Relaxed structures from a DFT study of gaseous Cr(CO)5(PH3); name: pentacarbonyl(phosphine)chromium

They can include metastable forms and fragments. An ion may have rearranged or come apart. Learned potentials proposed many of the starting structures.

The neutral form of Cr(CO)5(PH3) (5 C, 1 Cr, 3 H, 5 O and 1 P atoms, singlet), relaxed in ωB97X-D3(BJ):
15
pbc="F F F"
Cr -0.19 0.187 -0.359
C -1.865 0.226 0.534
O -2.866 0.243 1.086
C -0.954 0.969 -1.884
O -1.42 1.445 -2.816
C -0.581 -1.547 -1.023
O -0.811 -2.595 -1.42
C 1.504 0.126 -1.209
O 2.527 0.088 -1.723
C 0.225 1.902 0.341
O 0.481 2.932 0.769
P 0.765 -0.774 1.502
H 1.403 -2.028 1.389
H 1.806 -0.102 2.179
H -0.024 -1.074 2.634

The cation of Cr(CO)5(PH3) (5 C, 1 Cr, 3 H, 5 O and 1 P atoms, charge +1, doublet), relaxed in ωB97X-D3(BJ):
15
pbc="F F F"
Cr -0.195 0.198 -0.361
C -1.928 0.191 0.57
O -2.916 0.158 1.117
C -0.992 0.984 -2.008
O -1.44 1.425 -2.943
C -0.712 -1.595 -0.979
O -1.023 -2.627 -1.319
C 1.567 0.182 -1.235
O 2.585 0.188 -1.724
C 0.348 1.965 0.314
O 0.687 2.966 0.712
P 0.793 -0.791 1.583
H 1.632 -1.891 1.324
H 1.644 -0.009 2.385
H -0.049 -1.344 2.565

The anion of Cr(CO)5(PH3) (5 C, 1 Cr, 3 H, 5 O and 1 P atoms, charge -1, doublet), relaxed in ωB97X-D3(BJ):
15
pbc="F F F"
Cr -0.699 0.161 -0.287
C 0.143 1.639 0.49
O 0.661 2.56 0.971
C -1.267 -1.495 -0.975
O -1.632 -2.509 -1.4
C -2.203 1.068 -0.752
O -3.165 1.652 -1.048
C 0.252 0.484 -1.87
O 0.848 0.687 -2.844
C -1.277 -0.366 1.416
O -1.624 -0.689 2.476
P 2.086 -1.111 0.686
H 2.691 0.014 0.078
H 1.835 -0.462 1.918
H 3.352 -1.632 1.14
